scalar-relativistic r2SCAN predicts that an isolated pair of neutral Ni and Te atoms (lowest electronic state found, the interaction energy over the bare nuclei's repulsion) (remark: not checked against measurements) has an interatomic screening function at 2.2 Å separation of -0.000317.
scalar-relativistic r2SCAN predicts that the scandium–yttrium neutral-atom pair in isolation (lowest electronic state found, the interaction energy over the bare nuclei's repulsion) (remark: not checked against measurements) has an interatomic screening function at 2 Å separation of 9.32e-05, an interatomic screening function at 2.2 Å separation of -9.63e-05 and an interatomic screening function at 2.4 Å separation of -0.000195.
scalar-relativistic r2SCAN predicts that the manganese–nickel neutral-atom pair in isolation (lowest electronic state found, the interaction energy over the bare nuclei's repulsion) (remark: not checked against measurements) has an interatomic screening function at 1.2 Å separation of 0.00276, an interatomic screening function at 1.3 Å separation of 0.00174, an interatomic screening function at 1.4 Å separation of 0.00103, an interatomic screening function at 1.5 Å separation of 0.000541, an interatomic screening function at 1.6 Å separation of 0.000208 and an interatomic screening function at 1.8 Å separation of -0.000164.
scalar-relativistic r2SCAN predicts that the beryllium–aluminum neutral-atom pair in isolation (lowest electronic state found, the interaction energy over the bare nuclei's repulsion) (remark: not checked against measurements) has an interatomic screening function at 0.25 Å separation of 0.286, an interatomic screening function at 0.3 Å separation of 0.245, an interatomic screening function at 0.35 Å separation of 0.209, an interatomic screening function at 0.4 Å separation of 0.175, an interatomic screening function at 0.45 Å separation of 0.147 and an interatomic screening function at 0.5 Å separation of 0.122.
scalar-relativistic r2SCAN predicts that the antimony–tellurium neutral-atom pair in isolation (lowest electronic state found, the interaction energy over the bare nuclei's repulsion) (remark: not checked against measurements) has an interatomic screening function at 1.4 Å separation of 0.00214, an interatomic screening function at 1.5 Å separation of 0.00154, an interatomic screening function at 1.6 Å separation of 0.00109, an interatomic screening function at 1.8 Å separation of 0.000471, an interatomic screening function at 2 Å separation of 0.000117 and an interatomic screening function at 2.2 Å separation of -7.29e-05.
scalar-relativistic r2SCAN predicts that the carbon–rhenium neutral-atom pair in isolation (lowest electronic state found, the interaction energy over the bare nuclei's repulsion) (remark: not checked against measurements) has an interatomic screening function at 0.2 Å separation of 0.220, an interatomic screening function at 0.25 Å separation of 0.168, an interatomic screening function at 0.3 Å separation of 0.131, an interatomic screening function at 0.35 Å separation of 0.103, an interatomic screening function at 0.4 Å separation of 0.0817 and an interatomic screening function at 0.45 Å separation of 0.0652.
scalar-relativistic r2SCAN gives the carbon–aluminum neutral-atom pair in isolation (lowest electronic state found, the interaction energy over the bare nuclei's repulsion) (remark: not checked against measurements) an interatomic screening function at 0.3 Å separation of 0.231, an interatomic screening function at 0.35 Å separation of 0.190, an interatomic screening function at 0.4 Å separation of 0.154, an interatomic screening function at 0.45 Å separation of 0.126, an interatomic screening function at 0.5 Å separation of 0.103 and an interatomic screening function at 0.6 Å separation of 0.0710.
scalar-relativistic r2SCAN predicts that the iron–technetium neutral-atom pair in isolation (lowest electronic state found, the interaction energy over the bare nuclei's repulsion) (remark: not checked against measurements; r2SCAN's free Tc atom has a configuration that isn't the lowest in CCSD(T)) has an interatomic screening function at 0.9 Å separation of 0.00942, an interatomic screening function at 1 Å separation of 0.00610, an interatomic screening function at 1.1 Å separation of 0.00389, an interatomic screening function at 1.2 Å separation of 0.00239, an interatomic screening function at 1.3 Å separation of 0.00139 and an interatomic screening function at 1.4 Å separation of 0.000748.
scalar-relativistic r2SCAN gives the arsenic–tungsten neutral-atom pair in isolation (lowest electronic state found, the interaction energy over the bare nuclei's repulsion) (remark: not checked against measurements) an interatomic screening function at 0.35 Å separation of 0.0837, an interatomic screening function at 0.4 Å separation of 0.0650, an interatomic screening function at 0.45 Å separation of 0.0514, an interatomic screening function at 0.5 Å separation of 0.0411, an interatomic screening function at 0.6 Å separation of 0.0259 and an interatomic screening function at 0.7 Å separation of 0.0166.
scalar-relativistic r2SCAN gives an isolated pair of neutral Si and Y atoms (lowest electronic state found, the interaction energy over the bare nuclei's repulsion) (remark: not checked against measurements) an interatomic screening function at 0.5 Å separation of 0.0701, an interatomic screening function at 0.6 Å separation of 0.0472, an interatomic screening function at 0.7 Å separation of 0.0336, an interatomic screening function at 0.8 Å separation of 0.0251, an interatomic screening function at 0.9 Å separation of 0.0191 and an interatomic screening function at 1 Å separation of 0.0143.
scalar-relativistic r2SCAN predicts that an isolated pair of neutral He and Sn atoms (lowest electronic state found, the interaction energy over the bare nuclei's repulsion) (remark: not checked against measurements) has an interatomic screening function at 0.8 Å separation of 0.0310, an interatomic screening function at 0.9 Å separation of 0.0223, an interatomic screening function at 1 Å separation of 0.0158, an interatomic screening function at 1.1 Å separation of 0.0112, an interatomic screening function at 1.2 Å separation of 0.00792 and an interatomic screening function at 1.3 Å separation of 0.00562.
scalar-relativistic r2SCAN gives the sulfur–copper neutral-atom pair in isolation (lowest electronic state found, the interaction energy over the bare nuclei's repulsion) (remark: not checked against measurements) an interatomic screening function at 1.1 Å separation of 0.00578, an interatomic screening function at 1.2 Å separation of 0.00380, an interatomic screening function at 1.3 Å separation of 0.00234, an interatomic screening function at 1.4 Å separation of 0.00125, an interatomic screening function at 1.5 Å separation of 0.000462 and an interatomic screening function at 1.6 Å separation of -9.92e-05.
scalar-relativistic r2SCAN predicts that the zinc–silver neutral-atom pair in isolation (lowest electronic state found, the interaction energy over the bare nuclei's repulsion) (remark: not checked against measurements) has an interatomic screening function at 2.2 Å separation of -3.87e-05 and an interatomic screening function at 2.4 Å separation of -7.43e-05.
scalar-relativistic r2SCAN predicts that an isolated pair of neutral Sn and Te atoms (lowest electronic state found, the interaction energy over the bare nuclei's repulsion) (remark: not checked against measurements) has an interatomic screening function at 0.8 Å separation of 0.0159, an interatomic screening function at 0.9 Å separation of 0.0114, an interatomic screening function at 1 Å separation of 0.00804, an interatomic screening function at 1.1 Å separation of 0.00564, an interatomic screening function at 1.2 Å separation of 0.00397 and an interatomic screening function at 1.3 Å separation of 0.00281.
scalar-relativistic r2SCAN predicts that the calcium–lead neutral-atom pair in isolation (lowest electronic state found, the interaction energy over the bare nuclei's repulsion) (remark: not checked against measurements; lacks spin-orbit coupling, which matters here) has an interatomic screening function at 1.6 Å separation of 0.00137, an interatomic screening function at 1.8 Å separation of 0.000734, an interatomic screening function at 2 Å separation of 0.000374, an interatomic screening function at 2.2 Å separation of 0.000149, an interatomic screening function at 2.4 Å separation of -1.56e-05 and an interatomic screening function at 2.6 Å separation of -0.000121.
scalar-relativistic r2SCAN predicts that an isolated pair of neutral Ne and Xe atoms (lowest electronic state found, the interaction energy over the bare nuclei's repulsion) (remark: this method missed its lab check on noble gases' repulsion below 80 eV) has an interatomic screening function at 1.8 Å separation of 0.00147, an interatomic screening function at 2 Å separation of 0.000863, an interatomic screening function at 2.2 Å separation of 0.000484, an interatomic screening function at 2.4 Å separation of 0.000260, an interatomic screening function at 2.6 Å separation of 0.000134 and an interatomic screening function at 2.8 Å separation of 6.43e-05.
scalar-relativistic r2SCAN gives the indium–osmium neutral-atom pair in isolation (lowest electronic state found, the interaction energy over the bare nuclei's repulsion) (remark: not checked against measurements; lacks spin-orbit coupling, which matters here) an interatomic screening function at 1.8 Å separation of 0.000248, an interatomic screening function at 2 Å separation of 5.32e-05, an interatomic screening function at 2.2 Å separation of -5.12e-05 and an interatomic screening function at 2.4 Å separation of -0.000106.
scalar-relativistic r2SCAN gives an isolated pair of neutral Ar and Zr atoms (lowest electronic state found, the interaction energy over the bare nuclei's repulsion) (remark: not checked against measurements) an interatomic screening function at 0.6 Å separation of 0.0446, an interatomic screening function at 0.7 Å separation of 0.0325, an interatomic screening function at 0.8 Å separation of 0.0240 and an interatomic screening function at 0.9 Å separation of 0.0175.
scalar-relativistic r2SCAN predicts that the silver–lanthanum neutral-atom pair in isolation (lowest electronic state found, the interaction energy over the bare nuclei's repulsion) (remark: not checked against measurements; r2SCAN's free La atom has a configuration that isn't the lowest in CCSD(T)) has an interatomic screening function at 1.1 Å separation of 0.00483, an interatomic screening function at 1.2 Å separation of 0.00333, an interatomic screening function at 1.3 Å separation of 0.00231, an interatomic screening function at 1.4 Å separation of 0.00161, an interatomic screening function at 1.5 Å separation of 0.00112 and an interatomic screening function at 1.6 Å separation of 0.000767.
scalar-relativistic r2SCAN predicts that the beryllium–rubidium neutral-atom pair in isolation (lowest electronic state found, the interaction energy over the bare nuclei's repulsion) (remark: not checked against measurements) has an interatomic screening function at 0.1 Å separation of 0.481, an interatomic screening function at 0.125 Å separation of 0.416, an interatomic screening function at 0.15 Å separation of 0.361, an interatomic screening function at 0.2 Å separation of 0.277, an interatomic screening function at 0.25 Å separation of 0.221 and an interatomic screening function at 0.3 Å separation of 0.183.
scalar-relativistic r2SCAN gives an isolated pair of neutral I and Cs atoms (lowest electronic state found, the interaction energy over the bare nuclei's repulsion) (remark: not checked against measurements) an interatomic screening function at 0.35 Å separation of 0.0862, an interatomic screening function at 0.4 Å separation of 0.0688, an interatomic screening function at 0.45 Å separation of 0.0555, an interatomic screening function at 0.5 Å separation of 0.0453, an interatomic screening function at 0.6 Å separation of 0.0301 and an interatomic screening function at 0.7 Å separation of 0.0212.
scalar-relativistic r2SCAN predicts that the nickel–hafnium neutral-atom pair in isolation (lowest electronic state found, the interaction energy over the bare nuclei's repulsion) (remark: not checked against measurements; lacks spin-orbit coupling, which matters here) has an interatomic screening function at 1.6 Å separation of 0.000132, an interatomic screening function at 1.8 Å separation of -9.64e-05 and an interatomic screening function at 2 Å separation of -0.000193.
scalar-relativistic r2SCAN gives an isolated pair of neutral Ar and La atoms (lowest electronic state found, the interaction energy over the bare nuclei's repulsion) (remark: not checked against measurements; r2SCAN's free La atom has a configuration that isn't the lowest in CCSD(T)) an interatomic screening function at 1 Å separation of 0.0121, an interatomic screening function at 1.1 Å separation of 0.00911, an interatomic screening function at 1.2 Å separation of 0.00685, an interatomic screening function at 1.3 Å separation of 0.00518, an interatomic screening function at 1.4 Å separation of 0.00393 and an interatomic screening function at 1.5 Å separation of 0.00300.
scalar-relativistic r2SCAN predicts that an isolated pair of neutral Ni and Zn atoms (lowest electronic state found, the interaction energy over the bare nuclei's repulsion) (remark: not checked against measurements) has an interatomic screening function at 0.6 Å separation of 0.0343, an interatomic screening function at 0.7 Å separation of 0.0237, an interatomic screening function at 0.8 Å separation of 0.0163, an interatomic screening function at 0.9 Å separation of 0.0110, an interatomic screening function at 1 Å separation of 0.00746 and an interatomic screening function at 1.1 Å separation of 0.00505.